Computed values

## ZrO₂ in the tetragonal P42/nmc structure with Ho replacing 6.25% of the cations, charge-balanced by vacancies on 1.56% of the O sites, relaxed lattice parameters and positions (zero stress), one Zr₃₀Ho₂O₆₃ SQS, no configurational averaging
r²SCAN+rVV10 results
mean Born effective charge of Ho: 4.01 e
mean Born effective charge of Zr: 5.43 e
mean Born effective charge of O: -2.71 e